crystal, space group, system, theory, remark, result
ordered Si₀.₅Ge₁.₅N₂O, "P1, #1", -, DFT (r2SCAN), -, static dielectric constant ε0 7
Al₂O₆TiZn, "R3, #146", -, DSH, -, calculated bandgap energy 6.5 eV
Ca₂LiNSe, "P4/mmm, #123", -, DFT (r2SCAN), -, calculated direct band gap 1.207 eV
Au₂BaIn₂, "I4/mmm, #139", -, DFT (r2SCAN), -, frequency of the lowest Γ-point optical mode (negative values denote imaginary frequencies) 47.94 cm⁻¹
TaW5, P-1, -, DFT (PBEsol), -, average volume per atom 16 A^3/atom
SeSnTe, "P3̄m1, #164", constrained to the PtSeTe lattice, rVV10, -, mean nearest-neighbor separation 2.824 Å; average of the 6 shortest interatomic distances from the Sn site 2.824 Å
RbTlIn2Cl4, P2/m, +1.2% biaxial strain in the (010) plane, OFR2, -, strain energy per atom -0.465 meV per atom; mean in-plane stress σ∥ (positive = tensile) 0.305 GPa
Al₅As₄In₂P₃, "R3m, #160", "biaxially strained by +1% in the (0001) plane, cell otherwise fixed", DFT (r2SCAN), -, static dielectric constant ε0 11
GeNbRh, "F4̄3m, #216", +1% strain applied along the [110] axis, MACE-MPA-0 (machine-learned potential), -, strain energy per atom 1.001 meV per atom; uniaxial stress σ (positive in tension) 1.775 GPa
Au₂BaMgSi₂, "P3̄m1, #164", -, MACE-MPA-0 (machine-learned potential), -, elastic stiffness constant C44 30.94 GPa; VRH Poisson's ratio 0.291; polycrystalline longitudinal sound velocity 3.778 km/s; isotropic aggregate VS 2.051 km/s; Debye temperature derived from elastic moduli 243.6 K
Ti6InGa, P-6m2, on the lattice of Ti6InBi, SCAN+rVV10, -, density of states N(E) averaged over approximately EF ± 0.2 eV 0.901 states/eV per atom
ordered Cd₀.₈Zn₀.₂S₀.₆Se₀.₄, "R3m, #160", -, DFT (r2SCAN), -, directional harmonic mean hole mass ⟨1/mh*⟩⁻¹ 0.394 m_0
La₃Zn, "P4/mmm, #123", -, DFT (PBEsol), -, formation energy -0.1 eV per atom
Mo₅Nb, "Cmmm, #65", -, optPBE-vdW, -, average volume per atom 16 A^3/atom
V2GeSi3, Amm2, -, r²SCAN+rVV10, -, formation energy -0.3 eV per atom
S₂Se₄Sn₃, "P3̄m1, #164", +1.5% (0001) biaxial strain, rVV10, doubtful: it relaxed to a cell whose proportions differ from the given one's by over 8%, average volume per atom 26 A^3/atom